At the PET-MAD-S 1.6 (machine-learned potential) level, a free-standing 2D crystal of MoS<sub>2</sub> (remark: without LO-TO splitting) shows a highest phonon wavenumber at q = 0 (without LO–TO splitting) of 434 cm^-1. As measured, unstrained ZrO2 (tetragonal, P42/nmc) has a band gap of 5.8 eV. According to GW (G0W0@PBE), ZrO<sub>2</sub> (P4<sub>2</sub>/nmc) (+2.4% biaxial strain in the (001) plane) has a calculated E<sub>g</sub> of 5.0 eV. At the GGA-PBEsol level, ordered Sn<sub>0.5</sub>Ge<sub>0.5</sub>S<sub>2</sub> (I-4) shows an effective mass of electrons of 0.34 m0. Measurements on TiCu (amorphous) find a density of 6.25 g/cm³. At the GGA-PBE level, TiCu (P3m1) shows a crystallographic density D<sub>x</sub> of 6.280 g/cc, an average nearest-neighbor distance of 2.687 Å, a unit cell dimension a of 2.776 Å, a c-axis length of 13.24 Å and an average nearest-neighbor distance at the 12-coordinate Ti site of 2.773 Å. According to GGA-PBE, Ba<sub>2</sub>ZrPbO<sub>6</sub> (P4/mmm) has an atomic volume of 16 Å3/atom. According to r²SCAN, K<sub>2</sub>WO<sub>4</sub> (C2/m) has an effective mass of electrons of 0.59 m0. According to MACE-MPA-0+D3(BJ) (machine-learned potential), WMoS<sub>2</sub>Se<sub>2</sub> (P-6m2) (remark: without LO-TO splitting) has a highest phonon wavenumber at q = 0 (without LO–TO splitting) of 424 cm^-1. According to GGA-PBE, ordered In<sub>0.5</sub>Ga<sub>0.5</sub>P (P3m1) (+1.5% biaxial strain in the (0001) plane) has a relative change in the (0001) interplanar spacing of -0.598 %.